First-principles data

formula; space group; case; theory; remark; result; lab value
ZrNbSi2; Pmc21, No. 26; -; PBEsol; -; average DOS within approximately ±0.4 eV of the Fermi level 0.459 states/eV per atom; -
rhombohedral antimony; -; -; MS2; doubtful: the k-mesh, or the interpolation on it, may be too coarse; average DOS within approximately ±0.4 eV of the Fermi level 0.222 states/eV per atom; -
HfMo2N3; C2/m, No. 12; ordered, space group C2/m, 33% unlike pairs; PBE; -; average DOS within approximately ±0.4 eV of the Fermi level 0.369 states/eV per atom; -
Hf3Al3C5; P63/mmc; at 2 GPa; PBE; -; average DOS within approximately ±0.4 eV of the Fermi level 0.083 states/eV per atom; -
MnPd2; Pnma; +1.5% uniaxial strain along [001]; PBE; -; "average DOS within approximately ±0.4 eV of the Fermi level 0.550 states/eV per atom; maximum atom-resolved spin moment 3.697 Bohr magnetons"; unstrained MnPd2 (orthorhombic, Pnma): ordered moment = 4 μB (powder, for Mn, sample with 32 at% Mn, neutron diffraction)
delta-molybdenum mononitride; P63mc, No. 186; -; PBE+D3(BJ); -; average DOS within approximately ±0.4 eV of the Fermi level 0.405 states/eV per atom; -
Nb5As6; P63/mcm; -; SCAN; -; average DOS within approximately ±0.4 eV of the Fermi level 0.576 states/eV per atom; -
Na9Si4; Cmcm, No. 63; -; r2SCAN; -; average DOS within approximately ±0.4 eV of the Fermi level 0.277 states/eV per atom; -
CoAuAg2; Pmm2; spins alternating (010) planes; PBEsol; -; "average DOS within approximately ±0.4 eV of the Fermi level 0.926 states/eV per atom; maximum atom-resolved spin moment 1.721 Bohr magnetons; ΔE vs. the FM-initialized calculation 14.47 meV per Co atom"; -
Ta3MoTe8; P-6m2, No. 187; -; LDA; doubtful; average DOS within approximately ±0.4 eV of the Fermi level 0.594 states/eV per atom; -
NbTi3O8; C2/m, No. 12; -; r2SCAN; doubtful: the average over energy may be far from the value at the Fermi level itself, and can even change the other way; "average DOS within approximately ±0.4 eV of the Fermi level 0.324 states/eV per atom; spin polarization near the Fermi level 52.97 %"; -
HfWTi2O8; Pm, No. 6; -; PBEsol; doubtful; average DOS within approximately ±0.4 eV of the Fermi level 0.417 states/eV per atom; -
NbMnB4; Pmmm, No. 47; -; PBEsol; -; "average DOS within approximately ±0.4 eV of the Fermi level 0.392 states/eV per atom; maximum atom-resolved spin moment 1.983 Bohr magnetons"; -
WVS4; P-3m1, No. 164; -; LDA; -; "average DOS within approximately ±0.4 eV of the Fermi level 0.389 states/eV per atom; maximum atom-resolved spin moment 0.001 Bohr magnetons"; -
Na4Ga4SSe7; P3m1, No. 156; -; vdW-DF-cx; -; average DOS within approximately ±0.4 eV of the Fermi level 0.809 states/eV per atom; -
Bi7AsSe4; P3m1, No. 156; -; PBE+D3(BJ); -; average DOS within approximately ±0.4 eV of the Fermi level 0.390 states/eV per atom; -
CoNi3Si2; Pmc21, No. 26; strained +4.5% in shear between [100] and [010]; r2SCAN; -; "average DOS within approximately ±0.4 eV of the Fermi level 0.495 states/eV per atom; strain energy Es 6.322 meV atom⁻¹; σ_shear 4.165 GPa"; -
ZrTi5N6; C2/m, No. 12; -; r2SCAN; -; average DOS within approximately ±0.4 eV of the Fermi level 0.415 states/eV per atom; -
dimanganese arsenide; P4/nmm, No. 129; -; PBE; -; "average DOS within approximately ±0.4 eV of the Fermi level 0.930 states/eV per atom; maximum atom-resolved spin moment 2.324 Bohr magnetons"; Mn2As (Cu2Sb (C38) type, P4/nmm): ordered moment = 3.5 μB (for Mn, 298 K, B site, neutron diffraction)
TiReS2Se2; Pm, No. 6; +2% biaxial strain parallel to (001), zero out-of-plane strain; LDA; -; average DOS within approximately ±0.4 eV of the Fermi level 0.524 states/eV per atom; -
Zn3O4; Fd-3m, No. 227; +2.4% biaxial strain parallel to (111), zero out-of-plane strain; RPBE; doubtful; average DOS within approximately ±0.4 eV of the Fermi level 0.898 states/eV per atom; -
TaNbC2; P-6, No. 174; under 10 GPa; PBE; -; average DOS within approximately ±0.4 eV of the Fermi level 0.517 states/eV per atom; -
WMo3Te8; Pm; -; PBE+D3(BJ); -; average DOS within approximately ±0.4 eV of the Fermi level 0.356 states/eV per atom; -
SnSi11; P3m1, No. 156; -2.25% biaxial strain parallel to (0001), zero out-of-plane strain; rSCAN; -; average DOS within approximately ±0.4 eV of the Fermi level 0.068 states/eV per atom; -